First-principles data

Formula, Symmetry, Method, Remark, Result
Sn8GeSi7, P-4, PET-OMat-S (machine-learned potential), without LO-TO splitting, highest-frequency Γ mode without LO–TO splitting 403 cm-1
SnHfSe4, P-1, r²SCAN+D3(BJ), -, V/N 26.3 Å³ per atom